First-principles data

amorphous SiO$_{2}$ with 4.1 OH/nm², loss peak (mostly the O-H stretch of weakly hydrogen-bonded OH bonded to Hf and Si) in the infrared difference spectrum (after less before, reacting groups only, field normal to the surface, 20 cm-1 line width) of the step O-H* + (O)2HfCl2* → (O)3HfCl* + HCl (earlier: HfCl4 binds at O-H and loses Cl as HCl, then the grafted group loses Cl as HCl to another O-H), A$_{cell}$ = 1.5 nm² by r²SCAN+rVV10 (remark: not checked against measurements; one small patch, and a learned potential made the glass; the product may have lower forms) → infrared intensity lost (per cell, as that of one line of the same height) 55 km/mol